DFT results

With DD-RSH-CAM, we obtain for the C_{Zn} defect in MgZnSe₂ in P4̄m2 (ordered alloy) a nearest-neighbour distance dNN of C (neighbour: Se), charge -1 of 1.98 Å, a displacement of C from the lattice site in charge state -1 of 1.67 Å, a nearest-neighbour distance dNN of C (neighbour: Se), charge -2 of 1.87 Å and a displacement of C from the lattice site in charge state -2 of 1.99 Å.